First-principles data

With GGA-PBEsol, we obtain for a (110) slab of CoFe (space group Pm-3m) (5.9 Å film) a density of states within about 0.2 eV of the Fermi level of 0.735 states/eV per atom, a spin polarisation near the Fermi level of -61.77 %, a largest spin moment on one atom of 2.834 μB, a magnetocrystalline anisotropy (positive for an easy axis) of 0.008 meV/atom, a magnetocrystalline anisotropy per area of the film (positive for an easy axis) of 0.072 mJ/m² and an orbital moment of the most magnetic element of 0.058 μB.
Calculations on ScLuS3 (space group Pnma) with PET-OMAD-S (machine-learned potential) yield a bulk modulus of 69 GPa.
Calculations on a (101) slab of ThFe2Ge2 (space group I4/mmm) (11.3 Å film) with GGA-PBEsol yield a work function of 4.67 eV.
Calculations on a (11-20) slab of ZrMo2SiC4 (space group P3m1) (3.4 Å film) with r²SCAN yield a work function of 3.59 eV.